According to HSE (32% exact exchange), Al30Ga16B2N48:S at a strain of −1% has an energy over the unstrained binaries of 99 meV per cation.

At the PBE level, Au/BeTe(1 ML)/InP(110) shows an electron barrier of 0.745 eV and a work of separation of 1.08 J/m².

At the r2SCAN meta-GGA level, RuOs3B4 in #187 shows a density of 14.47 g/cm³, an energy above competing phases of -2 meV/atom, a cohesive energy of 7.22 eV/atom and a states at Fermi level of 0.24 per eV per atom.

According to r2SCAN meta-GGA, BiThO in #129 (NSP calculation) has a density of 11.20 g/cm³, a cohesive energy of 5.97 eV/atom and a states at Fermi level of 0.516 per eV per atom.

According to GGA-PBEsol, +0.6%-strained In2PSb has an energy above the binaries of 49.7 meV per atom.

According to B3LYP-D3(BJ) saddle energies with OrbMol vibrations in Eyring rates, HF/trifluoroacetic acid at 200 °C and 10000 Pa (remark: the pressure is the additive's, beside 1,000 Pa of HF) has a helper's share of the nitride's rate of 0.99, a log10 of the nitride's etch rate in nm/min of -0.82 and a log10 of the selectivity for nitride of 6.00.

At the r2SCAN meta-GGA level, BaSbO3 in #225 shows a density of 6.66 g/cm³, an energy above competing phases of 68 meV/atom and a cohesive energy of 4.79 eV/atom.

According to r2SCAN+rVV10, PbHfF8 in #12 has a net magnetic moment of 0.00 μB/atom.